Computed values

crystal & system & functional & remark & activation barrier from the adsorbed reactant [eV] \\
\hline
reaction Rh(EtCp)(cod)* → Rh(cod)* + (EtCp)* on Rh(211) precovered with 11.2 H per nm² & 1.78 nm² cell, cod: 1,5-cyclooctadiene & RPBE//rev-vdW-DF2 & an adsorbate's ring lies on the surface, and has nearly left its metal; the reactant is unbound in this method, so this means little & 0.06 \\
the reaction Ti(CH3)(NH3)Cp2* → Ti(NH3)Cp2* + CH3* on N/Ti-terminated TiN(100) & - & optB88-vdW//rev-vdW-DF2 & the same calculation in rev-vdW-DF2 missed its lab check; only an estimate, as no saddle converged & 0.57 \\